{"formula": "RhNiAcO6", "sg": "No. 149", "xc": "r2SCAN+U", "minimum nickel–oxygen bond distance d_min [angstrom]": 1.86, "minimum rhodium–oxygen bond distance d_min [angstrom]": 1.94, "minimum actinium–oxygen bond distance d_min [angstrom]": 2.51}
{"formula": "C26H18Mn4N20O10", "sg": "No. 2", "xc": "r2SCAN+rVV10", "minimum manganese–oxygen bond distance d_min [angstrom]": 2.02}
{"formula": "Sn2Na4Si3O12", "sg": "No. 167", "xc": "r2SCAN", "minimum silicon–oxygen bond distance d_min [angstrom]": 1.62, "minimum tin–oxygen bond distance d_min [angstrom]": 2.01, "minimum sodium–oxygen bond distance d_min [angstrom]": 2.43}
{"formula": "SrCa2", "sg": "P-3m1", "xc": "r2SCAN", "distance between nearest calcium atoms [angstrom]": 3.93, "distance between nearest strontium atoms [angstrom]": 4.07}
{"formula": "Sn3NiCa2", "sg": "No. 69", "xc": "r2SCAN", "minimum nickel–tin bond distance d_min [angstrom]": 2.44, "minimum calcium–tin bond distance d_min [angstrom]": 3.37}
{"formula": "Al6AuPd5", "sg": "No. 65", "xc": "r2SCAN", "minimum palladium–aluminum bond distance d_min [angstrom]": 2.61, "minimum gold–aluminum bond distance d_min [angstrom]": 2.67}
{"formula": "Al2Cu2Ba3F16", "sg": "No. 4", "xc": "r2SCAN+U", "minimum aluminum–fluorine bond distance d_min [angstrom]": 1.77, "minimum copper–fluorine bond distance d_min [angstrom]": 1.86, "minimum barium–fluorine bond distance d_min [angstrom]": 2.60}
{"formula": "Ni9SbAs2", "sg": "No. 123", "xc": "r2SCAN", "minimum nickel–arsenic bond distance d_min [angstrom]": 2.50, "distance between nearest nickel atoms [angstrom]": 2.51, "minimum nickel–antimony bond distance d_min [angstrom]": 2.56}
{"formula": "Ta2Zn2O7", "sg": "No. 15", "xc": "r2SCAN", "minimum tantalum–oxygen bond distance d_min [angstrom]": 1.81, "minimum zinc–oxygen bond distance d_min [angstrom]": 1.91}
{"formula": "Nb3WMo", "sg": "C2/m", "xc": "r2SCAN", "minimum niobium–molybdenum bond distance d_min [angstrom]": 2.76, "minimum tungsten–molybdenum bond distance d_min [angstrom]": 2.76, "minimum niobium–tungsten bond distance d_min [angstrom]": 2.78}
{"formula": "C2H13B11KNO", "sg": "C2/m", "xc": "r2SCAN+rVV10", "minimum nitrogen–hydrogen bond distance d_min [angstrom]": 1.03, "minimum carbon–hydrogen bond distance d_min [angstrom]": 1.10, "minimum boron–hydrogen bond distance d_min [angstrom]": 1.18, "minimum carbon–oxygen bond distance d_min [angstrom]": 1.24, "minimum carbon–nitrogen bond distance d_min [angstrom]": 1.33, "minimum potassium–hydrogen bond distance d_min [angstrom]": 2.61}
{"formula": "UNiBi2O8", "sg": "No. 65", "xc": "r2SCAN+U", "minimum nickel–oxygen bond distance d_min [angstrom]": 2.03, "minimum uranium–oxygen bond distance d_min [angstrom]": 2.06, "minimum bismuth–oxygen bond distance d_min [angstrom]": 2.18}
{"formula": "RuCo3Zr2", "sg": "No. 194", "xc": "r2SCAN", "distance between nearest cobalt atoms [angstrom]": 2.37, "minimum cobalt–ruthenium bond distance d_min [angstrom]": 2.58, "minimum zirconium–ruthenium bond distance d_min [angstrom]": 2.87}
{"formula": "YPb2SbO6", "sg": "No. 12", "xc": "r2SCAN", "minimum antimony–oxygen bond distance d_min [angstrom]": 1.98, "minimum yttrium–oxygen bond distance d_min [angstrom]": 2.23, "minimum lead–oxygen bond distance d_min [angstrom]": 2.57}
{"formula": "CaCu5-type Fe5Y", "xc": "r2SCAN", "distance between nearest iron atoms [angstrom]": 2.46, "minimum yttrium–iron bond distance d_min [angstrom]": 2.97}
{"formula": "Sr4Hf3TiO12", "sg": "P-1", "xc": "r2SCAN", "minimum titanium–oxygen bond distance d_min [angstrom]": 1.98, "minimum hafnium–oxygen bond distance d_min [angstrom]": 2.05, "minimum strontium–oxygen bond distance d_min [angstrom]": 2.52}